Simulation summary

ωB97X-D3(BJ) predicts that gaseous SbCl2(OSiMe3) (name: dichloro(trimethylsiloxo)antimony) has a net atomic charge of antimony in the Hirshfeld scheme of 0.57 e, a Hirshfeld charge on each Cl atom of -0.17 e and a Hirshfeld charge of the trimethylsilanolate ligand of -0.21 e.
ωB97X-D3(BJ) predicts that gaseous SbCl3(PMe3)⁻ (doublet, anion of: trichloro(trimethylphosphine)antimony) has a net atomic charge of antimony in the Hirshfeld scheme of 0.17 e, a lowest Cl Hirshfeld atomic charge of -0.53 e, a maximum Cl partial atomic charge (Hirshfeld) of -0.39 e, a Hirshfeld partial charge on PMe3 of 0.17 e, an unpaired spin population on antimony from Hirshfeld analysis of 0.71 and a lowest integrated spin density on a single Cl atom (Hirshfeld partitioning) of 0.04.